DFT results

When substitutional barium on the hafnium site paired with substitutional calcium on the hafnium site (Ba_Hf–Ca_Hf) in monoclinic HfO2 is calculated with PBE0, the binding energy for Ba_Hf[2-] + Ca_Hf[2-] ⇌ (Ba_Hf-Ca_Hf)[4-] (energy released on pairing) is -0.53 eV.